First-principles data

formula, symmetry, method, absorption of a small sphere in water (400 to 700 nm) [μm²/μm³], absorption of a small sphere in water (700 to 1350 nm) [μm²/μm³]
Cu4Ni2Sc, #139, DFT-r2SCAN, 17, 4.9
Y3Ni3Ir, Cmcm, DFT-r2SCAN, 15, 4.3
Zn3RuY4, #123, DFT-r2SCAN, 17, 7.3
CaAgAuIn, F-43m, DFT-r2SCAN, 32, 2.5